DFT results

lanthanum yttrium sulfide (LaY5S6) (C2/m) by HSE06 → theoretical VBM–CBM gap 0.00 eV
C7H5F2NO (P21) by HSE06 → theoretical VBM–CBM gap 4.80 eV
lithium thallium protactinium sulfide (LiTlPaS4) (P21/m) by HSE06 → theoretical VBM–CBM gap 0.00 eV
manganese indium bromide (MnIn2Br4) (Fddd) by HSE06 → theoretical VBM–CBM gap 3.39 eV
Tl3UF7 (Cm) by HSE06 → theoretical VBM–CBM gap 3.27 eV
In5P3S3 (Pmm2) by r²SCAN+rVV10 → theoretical VBM–CBM gap 1.14 eV
NaRa2AmO6 (Fm-3m) by HSE06 → theoretical VBM–CBM gap 3.71 eV
AmS2O9 (P-1) by HSE06 → theoretical VBM–CBM gap 2.77 eV
RbVSbI6 (P312) by HSE06 → theoretical VBM–CBM gap 2.74 eV
La2MgSi2 (P4/mbm) by HSE06 → theoretical VBM–CBM gap 0.00 eV
AgMg2GaS4 (I-42m) by GW (G0W0 from r²SCAN) → theoretical VBM–CBM gap 3.72 eV
bismuth tin selenide (BiSnSe) (P3m1) by HSE06 → theoretical VBM–CBM gap 0.22 eV
potassium thallium cadmium chloride (K2TlCdCl5) (Immm) by HSE06 → theoretical VBM–CBM gap 5.18 eV
IrAsTe (P21/c) by HSE06 → theoretical VBM–CBM gap 0.74 eV
sodium gallium telluride (Na2Ga2Te3) (C2/m) by HSE06 → theoretical VBM–CBM gap 1.90 eV
cesium tetrachloroferrate(III) (Pnma) by r²SCAN+U+rVV10 → theoretical VBM–CBM gap 2.83 eV
hafnium oxide (Pbcn) by HSE06 → theoretical VBM–CBM gap 6.42 eV [lab value: HfO2 (phase not stated): band gap = 5.6 eV]
YPd2In2 (P21/m) by r2SCAN → theoretical VBM–CBM gap 0.00 eV
CeEuAgTe2Se (Cmcm) by HSE06 → theoretical VBM–CBM gap 1.33 eV
nickel copper germanide (Ni4Cu3Ge) (Pmma) by r2SCAN → theoretical VBM–CBM gap 0.00 eV
barium rhodium silicide (BaRh2Si9) (C2/c) by HSE06 → theoretical VBM–CBM gap 0.34 eV
C13H15FO2 (P-1) by HSE06 → theoretical VBM–CBM gap 5.53 eV
GdIrBN (P4/nmm) by r2SCAN → theoretical VBM–CBM gap 0.00 eV
InPo (R3m) by HSE06 → theoretical VBM–CBM gap 0.06 eV
TaMnB4 (P6/mmm) by r2SCAN → theoretical VBM–CBM gap 0.00 eV
potassium mercury manganese chloride (KHgMnCl5) (C2/c) by HSE06 → theoretical VBM–CBM gap 3.11 eV
CoTi3V2(PO4)6 (P1) by r²SCAN+U → theoretical VBM–CBM gap 0.88 eV
thallium titanium chloride (Tl2TiCl6) (Fm-3m) by HSE06 → theoretical VBM–CBM gap 3.00 eV
V3WTe7Se (R3m) by HSE06 → theoretical VBM–CBM gap 0.00 eV
Ba-Mg-In compound Ba3Mg2In7 (R-3m) by r2SCAN → theoretical VBM–CBM gap 0.00 eV
Au-Sn-Bi compound AuSn2Bi (R3m) by r²SCAN+rVV10 → theoretical VBM–CBM gap 0.00 eV
Ag4B9Se9 (P-1) by HSE06 → theoretical VBM–CBM gap 1.73 eV